Simulation summary

Calculations on the (100) face of ordered AlP0.6Sb0.4 (I-4m2) (thickness t = 4.1 Å) with PBE yield an ionization energy of 5.09 eV.